Simulation summary

GGA-PBEsol predicts that KLiSe [P4/nmm] has an enthalpy of formation of -1.22 eV per atom. optPBE-vdW predicts that MgCdSTe [P3m1] (+1% uniaxial strain along [0001]) has an energy relative to the unstrained structure of 0.464 meV per atom and a uniaxial tensile stress (negative in compression) of 0.541 GPa. r²SCAN gives monoclinic CuAgC2 [C2/m] an enthalpy of formation of 1.84 eV per atom. r²SCAN+rVV10 gives tetragonal AlSr [I4/mmm] a near-Fermi-level density of states (DOS, window half-width ≈ 0.2 eV) of 0.643 states/eV per atom.